Computed values

| Crystal | Space group | Theory | Density of states at the Fermi level with spin-orbit coupling [per eV per atom] |
|---|---|---|---|
| AuLa2PdRh | P21/m | DFT-r2SCAN | 0.70 |
| AlHf3Sb2Zr3 | P-62m | DFT-r2SCAN | 0.31 |